Computed values

We ran PBEsol on AlCuPt in No. 164 and found that its density of states within about 0.2 eV of the Fermi level is 0.309 states/eV per atom, its elastic constant C11 is 272.8 GPa, its elastic constant C12 is 159.0 GPa, its elastic constant C13 is 103.4 GPa, its elastic constant C33 is 297.2 GPa and its elastic constant C44 is 29.85 GPa.
When Au2HfMg in No. 225 is calculated with LAK, the density of states within about 0.2 eV of the Fermi level is 0.470 states/eV per atom and the mean Fermi velocity is 7.129 10⁵ m/s.